DFT results

An O atom (bonded to 1 In and 3 Zn; 3.01 Å from the defect) at interstitial H (charge -1; as a hydroxyl; nearest metals Zn at 2.4 Å, Zn at 2.9 Å, In at 2.9 Å, Zn at 2.9 Å and In at 3.0 Å) in amorphous In-Zn oxide (In:Zn = 1:3) was studied in r²SCAN (remark: such values missed their lab check; a learned potential made the glass; it may ionize in a larger cell; metals trap two of the electrons, and in HSE06 such forms are almost never as stable as charge +1; includes a lasting rearrangement of the glass), where its quadrupole coupling C_Q of ¹⁷O equals -2.66 MHz and its field-gradient asymmetry η equals 0.38.
Within r²SCAN, an O atom (bonded to 1 In and 3 Zn; 3.91 Å from the defect) at interstitial H (charge -1; as H on metal; nearest metals Zn at 1.7 Å, Zn at 1.7 Å, Zn at 2.1 Å, Zn at 2.6 Å and In at 3.1 Å) in amorphous InZnO_x (In/Zn = 1/5) (remark: such values missed their lab check; a learned potential made the glass; usually not the lowest form at this charge; the sign means little, as η is near 1) is found to have a quadrupole coupling C_Q of ¹⁷O of -2.12 MHz and a field-gradient asymmetry η of 0.90.
Within r²SCAN, an O atom (bonded to 1 Ga and 3 Zn at 1.92 to 2.13 Å) in amorphous GaZnO_x (Ga/Zn = 1/2) (pristine structure from quench run 5) (remark: such values missed their lab check; a learned potential made the glass) is found to have a quadrupole coupling C_Q of ¹⁷O of 3.02 MHz and a field-gradient asymmetry η of 0.58.
Within r²SCAN, an O atom (bonded to 3 Ga; 2.68 Å from the defect) at an O vacancy with one H 2.6 Å away (charge -1; as H on metal; the missing O was bonded to 3 Ga; the metals nearest to the vacant site are Ga at 1.4 Å, Ga at 1.6 Å, Ga at 2.2 Å, Ga at 3.4 Å and Zn at 3.4 Å) in amorphous GaZnO_x (Ga/Zn = 2/1) (remark: such values missed their lab check; a learned potential made the glass; metals trap two of the electrons) is found to have a quadrupole coupling C_Q of ¹⁷O of 5.87 MHz and a field-gradient asymmetry η of 0.10.
An O atom (bonded to 3 In at 2.04 to 2.15 Å) in amorphous InGaO_x (In/Ga = 1/1) (pristine structure from quench run 6) was studied in HSE06 on r2SCAN geometries (remark: such values missed their lab check; a learned potential made the glass), where its quadrupole coupling C_Q of ¹⁷O equals 3.38 MHz.
Within HSE06 on r2SCAN geometries, an O atom (bonded to 1 In and 2 Ga; 3.73 Å from the defect) at an O vacancy holding two H (charge +2; as one H on metal and a hydroxyl; the missing O was bonded to 3 Ga; nearest metals Ga at 1.8 Å, Ga at 2.1 Å, Ga at 2.1 Å, Ga at 3.1 Å and Ga at 3.6 Å) in amorphous InGaO_x (In/Ga = 1/5) (remark: such values missed their lab check; a learned potential made the glass) is found to have a quadrupole coupling C_Q of ¹⁷O of 6.19 MHz.
An O atom (bonded to 1 In and 2 Ga; 1.67 Å from the defect) at interstitial H (charge -1; as a hydroxyl; nearest metals Ga at 2.4 Å, In at 2.6 Å, Ga at 2.7 Å, Ga at 2.8 Å and Ga at 3.1 Å) in amorphous InGaO_x (In/Ga = 1/2) was studied in r²SCAN (remark: such values missed their lab check; a learned potential made the glass; metals trap two of the electrons, and in HSE06 such forms are almost never as stable as charge +1; includes a lasting rearrangement of the glass), where its quadrupole coupling C_Q of ¹⁷O equals -3.87 MHz and its field-gradient asymmetry η equals 0.32.
An O atom (bonded to 2 In and 2 Zn; 3.00 Å from the defect) at an O vacancy holding two H (charge +2; as one H on metal and a hydroxyl; the missing O was bonded to 3 In and 1 Zn; nearest metals Zn at 1.8 Å, In at 2.2 Å, In at 2.3 Å, In at 2.8 Å and In at 3.0 Å) in amorphous InZnO_x (In/Zn = 1/1) was studied in HSE06 on r2SCAN geometries (remark: such values missed their lab check; a learned potential made the glass), where its quadrupole coupling C_Q of ¹⁷O equals 1.52 MHz.
An O atom (bonded to 1 In, 1 Ga and 1 Zn; 3.02 Å from the defect) at an O vacancy (charge 0; the missing O was bonded to 3 In and 1 Zn; nearest metals In at 1.9 Å, Zn at 1.9 Å, In at 2.1 Å, In at 3.2 Å and Zn at 3.5 Å) in a-InGaZnO (In:Ga:Zn = 3:2:1) was studied in LAK on r2SCAN geometries (remark: such values missed their lab check; a learned potential made the glass; it may ionize in a larger cell), where its quadrupole coupling C_Q of ¹⁷O equals 3.70 MHz.
Within r²SCAN, an O atom (bonded to 1 In and 2 Ga at 1.82 to 2.11 Å) in amorphous In-Ga-Zn oxide (In:Ga:Zn = 2:3:1) (defect-free, quenched sample 4) (remark: such values missed their lab check; a learned potential made the glass) is found to have a quadrupole coupling C_Q of ¹⁷O of 4.58 MHz and a field-gradient asymmetry η of 0.29.
Within HSE06 on r2SCAN geometries, an O atom (bonded to 4 In; 4.00 Å from the defect) at interstitial H (charge -1; as a hydroxyl; nearest metals In at 2.5 Å, In at 2.7 Å, In at 2.9 Å, In at 2.9 Å and In at 3.1 Å) in amorphous In2O3 (remark: such values missed their lab check; a learned potential made the glass; the structure isn't a minimum in HSE06; it may ionize in a larger cell; metals trap two of the electrons, and in HSE06 such forms are almost never as stable as charge +1) is found to have a quadrupole coupling C_Q of ¹⁷O of 2.41 MHz.
An O atom (bonded to 2 Ga and 1 Zn; to 2 Ga and 2 Zn without the defect; 3.10 Å from the defect) at an O vacancy (charge +2; the missing O was bonded to 2 Ga and 1 Zn; nearest metals Ga at 2.0 Å, Ga at 2.1 Å, Zn at 2.5 Å, Ga at 3.6 Å and Zn at 3.7 Å) in amorphous GaZnO_x (Ga/Zn = 5/1) was studied in LAK on r2SCAN geometries (remark: such values missed their lab check; a learned potential made the glass), where its quadrupole coupling C_Q of ¹⁷O equals 4.10 MHz.
Within HSE06 on r2SCAN geometries, an O atom (bonded to 3 Zn; 3.24 Å from the defect) at interstitial H (charge -1; as H on metal; nearest metals Zn at 1.6 Å, Zn at 1.7 Å, Zn at 3.2 Å, Zn at 3.2 Å and Zn at 3.2 Å) in amorphous InZnO_x (In/Zn = 1/2) (remark: such values missed their lab check; a learned potential made the glass; usually not the lowest form at this charge) is found to have a quadrupole coupling C_Q of ¹⁷O of 4.60 MHz.
Within LAK on r2SCAN geometries, an O atom (bonded to 3 In and 1 Ga; 3.26 Å from the defect) at interstitial H (charge +1; as a hydroxyl; nearest metals In at 2.3 Å, In at 2.6 Å, In at 2.7 Å, In at 2.7 Å and Ga at 3.0 Å) in amorphous In-Ga oxide (In:Ga = 2:1) (remark: such values missed their lab check; a learned potential made the glass) is found to have a quadrupole coupling C_Q of ¹⁷O of -3.67 MHz.
An O atom (bonded to 1 In, 1 Ga and 2 Zn; 2.85 Å from the defect) at an O vacancy holding one H (charge +1; as H on metal; the missing O was bonded to 2 In and 1 Ga; nearest metals In at 2.0 Å, Ga at 2.0 Å, In at 2.1 Å, Ga at 3.2 Å and Zn at 3.6 Å) in a-InGaZnO (In:Ga:Zn = 2:1:2) was studied in r²SCAN (remark: such values missed their lab check; a learned potential made the glass; includes a lasting rearrangement of the glass), where its quadrupole coupling C_Q of ¹⁷O equals 2.43 MHz and its field-gradient asymmetry η equals 0.48.
Within r²SCAN, an O atom (bonded to 2 In, 1 Ga and 1 Zn at 1.87 to 2.36 Å) in amorphous In-Ga-Zn oxide (In:Ga:Zn = 2:1:3) (defect-free, quenched sample 4) (remark: such values missed their lab check; a learned potential made the glass) is found to have a quadrupole coupling C_Q of ¹⁷O of 3.06 MHz and a field-gradient asymmetry η of 0.71.